We ran HSE06 hybrid DFT on a Ga DB (3 N back-bonds) with Ge on the Ga site, SiO2 on polar Al0.25Ga0.75N, near-interface (0.5 Å into the Al0.25Ga0.75N from interface 1, the metal face, (0001), of Al0.25Ga0.75N against SiO2) (remark: one site in one model; one charge is only metastable; includes a wider rearrangement of the stack; the carrier is trapped on other atoms nearby; this method missed its lab check) and found that its defect transition level (0/-1) above EV of Al0.25Ga0.75N is 3.94 eV. We ran r2SCAN meta-GGA on Ga substituting for Si near the Si3N4/Al0.25Ga0.75N interfaces on both polar faces (5.6 Å into the amorphous Si3N4 from interface 1, the metal face, (0001), of Al0.25Ga0.75N against Si3N4, at a site bonded to 4 N) (remark: one site in one model; the glass itself may hold the carrier; includes a wider rearrangement of the stack; involves a charge at which the stack's own anions bond to each other; the same calculation in HSE06 missed its lab check) and found that its defect transition level (+1/0) above EV of Al0.25Ga0.75N is 0.83 eV.